DFT results

[r²SCAN] Hf5Zn3 (P4/mmm), neutral Hf vacancy (14-fold site), 32-atom cell (remark: doubtful: the result may have an error that comes from the set-up or the analysis): average outward displacement of the defect's nearest neighbors = -0.156 angstrom
[optB88-vdW] SrScSb (P4/nmm), neutral Sc-on-Sb antisite defect, 24-site supercell, all Δμ = 0 relative to the elemental phases (remark: doubtful: it includes the strain energy of another functional's geometry): formation energy E_f = 3.9 eV
[HSE06] InAl2P2Sb (I-4m2), (100) surface plane, film thickness 4.1 Å: theoretical E_gap = 2.1 eV
[r²SCAN0] orthorhombic perovskite YbCrO3, neutral O self-interstitial, supercell size: 40 atoms: theoretical largest Eg near the Fermi energy = 5.681 eV, theoretical energy of the lowest unoccupied state relative to the highest occupied state = 5.681 eV, net spin magnetisation per cell = 24 Bohr magnetons, largest single-site spin moment (m_max) = 2.439 Bohr magnetons
[r²SCAN] CaCu6Si2 (P4/mmm), neutral Cu-on-Si antisite defect, supercell size: 36 atoms: average outward displacement of the defect's nearest neighbors = 0.011 angstrom, maximum change in position of a host atom = 0.075 angstrom
[r²SCAN-L] Zr3TaC2N2 (R-3m), neutral vacancy on the Ta sublattice, supercell size: 32 atoms: DOS near EF (about ±0.4 eV) = 0.254 states/eV per atom
[r²SCAN] Sc2HfGe2 (P4/mbm), (100) surface plane, film thickness 7.1 Å: DOS near EF (about ±0.2 eV) = 1.385 states/eV per atom
[PBEsol] Fe4Co (Fmmm), (010) surface, 7.9 Å film: DOS near EF (about ±0.2 eV) = 1.073 states/eV per atom, spin polarization ratio near the Fermi energy = -14.17 %, largest single-site spin moment (m_max) = 2.708 Bohr magnetons
[PBEsol] ordered ReSe0.5Te1.5 (P-1), neutral Te self-interstitial, supercell size: 36 atoms (remark: doubtful): theoretical largest Eg near the Fermi energy = 0.215 eV
[MACE-MPA-0 (machine-learned potential)] NiAsS (P213), neutral S vacancy, 24-atom cell, from the pure elements: formation energy E_f = 1.9 eV
[r²SCAN] Mg2Rh2Al (P4/mbm), Pb replacing Mg, 1 of 12 replaced: lattice parameter along the a axis = 6.311 angstrom, c = 4.156 angstrom, average of the 15 shortest interatomic distances from the doping site = 3.079 angstrom, per-atom volume change ΔV/V0 = 1.120 %
[LDA] Mo5Se9Te (Cm), sheet, 1 layer (remark: doubtful): E_vac − E_VBM = 5.7 eV